Computed values

Crystal & Case & Method & Remark & Result \\
\hline
BH$_3$ on acac-precovered Ru(0001) (2.5 acac/nm²) & 1.59 nm² cell, acac: acetylacetonate & rev-vdW-DF2 & - & Bader charge on the adsorbate (net) -0.31 e; work-function difference between the surface with and without the adsorbate -0.04 eV; highest harmonic wavenumber of the adsorbate 1952 cm^-1 \\
single W-for-Si substitution in the terminating Si plane of PtSi(011) & lattice constants ordered b < a < c, tungsten displaced from the site upon relaxation & BEEF-vdW on rescaled rev-vdW-DF2 geometries & the same calculation in rev-vdW-DF2 missed its lab check on pure metals & substitution energy of W for Si relative to bulk W and bulk Si 3.11 eV; energy of the impurity at this site relative to the same kind of site 5.1 Å deep (negative means more stable here) -0.42 eV \\